a-InGaZnO₄ cooled at a rate of 270 × 10¹² K/s, Ga atom (bonded to 4 O and 1 H; to 4 O without the defect; 1.71 Å from the defect) at an O vacancy holding two H (charge +2; as one H on metal and a hydroxyl; the missing O was bonded to 1 In, 1 Ga and 2 Zn; nearest metals Ga at 1.8 Å, Zn at 2.1 Å, In at 2.3 Å, Zn at 2.5 Å and Zn at 3.3 Å) by r2SCAN meta-GGA (remark: such values missed their lab check; a learned potential made the glass) => quadrupole interaction constant C_Q of the ⁷¹Ga nucleus 15.2 MHz, quadrupolar asymmetry parameter ηQ 0.41